First-principles data

We ran r²SCAN on orthorhombic Sc₃MnC₃ (#63) and found that its largest site-resolved magnetic moment is 1.09 Bohr magnetons, its net magnetization is 0.00 T, its modulus of the electron spin polarization P(EF) is 0.00 % and its energy by which FM order is favored over the best competing order is -40 meV per magnetic atom.
When Hf₃V/a-Al₂O₃ is calculated with r²SCAN with HSE06 band edges (remark: a learned potential made the glass; doubtful), the barrier height ΦBp is 4.77 eV.
We ran r²SCAN+rVV10 with HSE06 band edges on a cubic silver chloride (110)/fergusonite neodymium niobate (010) stack (remark: 4f levels left out) and found that its VBM of AgCl relative to NdNbO₄ is 1.53 eV and its CBM of AgCl relative to NdNbO₄ is -1.30 eV.
We ran HSE06 + spin-orbit coupling on the interface of InGaAs (In fraction 0.375) with In₀.₇₅Ga₀.₂₅As₀.₈₇₅P₀.₁₂₅ (substrate: InP(001)) and found that its CBM of In₀.₇₅Ga₀.₂₅As₀.₈₇₅P₀.₁₂₅ relative to In₀.₃₇₅Ga₀.₆₂₅As is -0.0733 eV, its VBM of In₀.₃₇₅Ga₀.₆₂₅As relative to In₀.₇₅Ga₀.₂₅As₀.₈₇₅P₀.₁₂₅ is 0.0365 eV, its theoretical energy gap of In₀.₃₇₅Ga₀.₆₂₅As is 0.602 eV and its theoretical energy gap of In₀.₇₅Ga₀.₂₅As₀.₈₇₅P₀.₁₂₅ is 0.565 eV.
When fcc thorium(111) deposited on cubic tantalum nitride (100), coincidence cell 2 is calculated with r²SCAN+rVV10, the work of interfacial separation is 2.66 J/m2, the shortest interatomic distance across the interface is 2.48 angstrom and the work function difference (Th minus TaN) is 0.604 eV.
When rhombohedral cesium dichloroiodide (011̄2) deposited on tetragonal copper gallium diselenide (101) is calculated with r²SCAN+rVV10, the work of interfacial separation is 0.365 J/m2, the shortest interatomic distance across the interface is 2.23 angstrom and the potential step due to the interface dipole is 0.245 eV.
We ran r²SCAN+rVV10 on trigonal platinum disulfide (0001) deposited on trigonal gallium arsenate (0001) and found that its work of interfacial separation is 0.408 J/m2, its shortest interatomic distance across the interface is 2.38 angstrom and its potential step due to the interface dipole is -0.842 eV.
We ran r²SCAN+rVV10 with HSE06 band edges on a cubic barium magnesium tungstate (110)/cubic tin telluride (110) stack and found that its VBM of Ba₂MgWO₆ relative to SnTe is -3.64 eV and its CBM of Ba₂MgWO₆ relative to SnTe is 0.397 eV.
When a rhombohedral SnSb₂Te₄(0001)/trigonal palladium thiophosphate (0001) stack is calculated with r²SCAN+rVV10 with HSE06 band edges, the VBM of SnSb₂Te₄ relative to Pd₃P₂S₈ is 2.08 eV and the CBM of SnSb₂Te₄ relative to Pd₃P₂S₈ is -0.223 eV.
We ran r²SCAN+rVV10 on tetragonal Zr₃Ge(100) deposited on fcc copper(100) and found that its work of interfacial separation is 3.24 J/m2, its shortest interatomic distance across the interface is 2.51 angstrom and its work function difference (Zr₃Ge minus Cu) is -1.12 eV.
When orthorhombic CaPdCu₄ (#65) is calculated with r²SCAN, the heat of formation is -0.26 eV/atom.
We ran r²SCAN+rVV10 with HSE06 band edges on tetragonal SrGa₄(103)/orthorhombic AlInN₂(110) [wurtzite (10-10)] (remark: this method failed a lab check: a barrier's change between two metals on one substrate) and found that its barrier height ΦBn is 0.273 eV and its barrier height ΦBp is 2.24 eV.